## diffusion of the interstitial C along the Σ3 (112)[1-10] symmetric tilt grain boundary in L12 Al3Sc
PBEsol results
remark: not checked against measurements
segregation energy from the same defect in bulk Al3Sc (negative if bound): -0.71 eV